Crystal; System; Theory; Remark; ZFS parameter D (spin-spin only) [MHz]; Unsigned ZFS E value (electron spin dipolar term only) [MHz]
4H-carborundum; Zn_{Si}, 4H crystal, hexagonal (h) silicon lattice site, Q = +1, electron spin 3/2, roughly C3v defect geometry; PBEsol on HSE06 geometries; "such values missed their lab check; not corrected for spin contamination; values under 150 MHz may be the supercell's"; 97; 0.00
low quartz (silicon(IV) oxide); C_{O}, net charge 0, spin quantum number 1, approx. C1 local symmetry; DD-PBE0 on HSE06 geometries; "such values missed their lab check; not corrected for spin contamination"; 24168; 231